DFT results

Compound, Method, Remark, Computed bandgap of the bottom layer [eV], Computed bandgap of the top layer [eV]
vertical CaFI/WSe2 heterostructure of monolayers, HSE06 with r²SCAN's spin-orbit shift, -, 1.72, 5.25
vertical GaGeTe/WSeTe heterostructure of monolayers, HSE06 with r²SCAN's spin-orbit shift, -, 1.49, 1.58
vertical WSTe/MoxW1−xS2 (x = 0.5) heterostructure of monolayers, HSE06 with r²SCAN's spin-orbit shift, -, 2.05, 1.65
vertical phosphorene/ZrNCl heterostructure of monolayers, HSE06 with r²SCAN's spin-orbit shift, -, 2.88, 1.55
vertical MoxW1−xS2 (x = 0.5)/PtSeTe heterostructure of monolayers, HSE06 with r²SCAN's spin-orbit shift, -, 1.13, 2.05
vertical LaOCl/Cu2WS4 heterostructure of monolayers, HSE06 with r²SCAN's spin-orbit shift, -, 2.48, 5.90
vertical MoxW1−xS2 (x = 0.5)/WSe2 heterostructure of monolayers, HSE06 with r²SCAN's spin-orbit shift, -, 1.72, 2.05
vertical MoSe2/phosphorene heterostructure of monolayers, HSE06 with r²SCAN's spin-orbit shift, -, 1.55, 1.79
CaI2 on WTeS, HSE06 with r²SCAN's spin-orbit shift, -, 1.65, 4.65
WTeS on In2Se3-tet, HSE06 with r²SCAN's spin-orbit shift, -, 1.50, 1.65
vertical BiITe/MoTe2 heterostructure of monolayers, HSE06 with r²SCAN's spin-orbit shift, -, 1.37, 1.17
vertical MoTeSe/MoxW1−xS2 (x = 0.25) heterostructure of monolayers, HSE06 with r²SCAN's spin-orbit shift, -, 2.05, 1.59
vertical PtTeSe/MoSTe heterostructure of monolayers, HSE06 with r²SCAN's spin-orbit shift, "unreliable, as it has next to no gap", 1.49, 1.13
vertical MoSe2/Cu2WS4 heterostructure of monolayers, HSE06 with r²SCAN's spin-orbit shift, -, 2.48, 1.79
vertical MgBr2/PtS2 heterostructure of monolayers, HSE06 with r²SCAN's spin-orbit shift, -, 2.62, 5.90
vertical GaS/SbI3 heterostructure of monolayers, HSE06 with r²SCAN's spin-orbit shift, -, 2.42, 3.30
vertical SrFI/BiITe heterostructure of monolayers, HSE06 with r²SCAN's spin-orbit shift, -, 1.17, 5.42
vertical WSTe/PtSe2 heterostructure of monolayers, HSE06 with r²SCAN's spin-orbit shift, -, 1.74, 1.65
HfSeS on In2Se3-oct, HSE06 with r²SCAN's spin-orbit shift, -, 1.50, 1.41
vertical MoSi2N4/HfSeS heterostructure of monolayers, HSE06 with r²SCAN's spin-orbit shift, -, 1.41, 2.40
vertical LaOBr/WSe2 heterostructure of monolayers, HSE06 with r²SCAN's spin-orbit shift, -, 1.72, 5.54
vertical BiTeCl/SnSe2 heterostructure of monolayers, HSE06 with r²SCAN's spin-orbit shift, -, 1.45, 1.54
PtSSe on Mo0.75W0.25S2, HSE06 with r²SCAN's spin-orbit shift, -, 2.06, 2.11
vertical In2Se3-oct/WSi2N4 heterostructure of monolayers, HSE06 with r²SCAN's spin-orbit shift, -, 2.73, 1.50